a (111) superlattice of rock-salt MgO and ZnO, 2 and 1 cation planes in turn, stress-free, space group P-3m1
functional: r²SCAN+rVV10
remark: not checked against measurements
average bond length at the Mg sites: 2.094 Å
minimum bond length around Mg: 2.086 Å
Mg-site ECoN: 6
maximum magnesium offset with respect to its site in the ideal structure: 0.01 Å
average bond length at the Zn sites: 2.130 Å
minimum bond length around Zn: 2.130 Å